{"formula": "Bi2FeInO6", "sg": "Pc", "xc": "r²SCAN+U", "total magnetic moment per atom [μB per atom]": 0.0}
{"formula": "LiAlW2O8", "sg": "Cm", "xc": "r²SCAN+U", "total magnetic moment per atom [μB per atom]": 0.0}
{"formula": "Fe3Ge2O8", "sg": "P21/c, #14", "xc": "r²SCAN+U", "total magnetic moment per atom [μB per atom]": 0.3}
{"formula": "wurtzite BAs", "xc": "HSE06+D3", "total magnetic moment per atom [μB per atom]": 0.0}
{"formula": "ordered Rb0.5Na0.5AlTe2", "sg": "P4/mcc, #124", "xc": "HSEsol", "total magnetic moment per atom [μB per atom]": 0.0}
{"formula": "AgHg3", "sg": "P-6m2", "xc": "LDA", "total magnetic moment per atom [μB per atom]": 0.0}
{"formula": "ScMnCo4Al2", "sg": "I41/amd, #141", "xc": "r²SCAN", "total magnetic moment per atom [μB per atom]": 0.0}
{"formula": "LiMo2O6", "sg": "R3", "xc": "r²SCAN+rVV10", "total magnetic moment per atom [μB per atom]": 0.0}
{"formula": "SnSe", "sg": "R-3m, #166", "xc": "rev-vdW-DF2", "total magnetic moment per atom [μB per atom]": 0.0}
{"formula": "Li2TiMoO6", "sg": "R3", "xc": "r²SCANh", "total magnetic moment per atom [μB per atom]": 0.0}
{"formula": "ScHfTa2Nb2O3N7", "sg": "Cm", "xc": "r²SCAN", "total magnetic moment per atom [μB per atom]": 0.0}
{"formula": "Ag10Pb3S2F4", "sg": "I4/mmm, #139", "xc": "r²SCAN", "total magnetic moment per atom [μB per atom]": 0.0}